DFT results

additional calcium atom in the amorphous La2Si2O7 matrix, q = +2, ensemble mean over amorphous models, lowest-energy site in each
functional: r²SCAN
remark: this method missed its lab check; a learned potential made the glass
distance from Ca to its nearest atom: 2.33 Å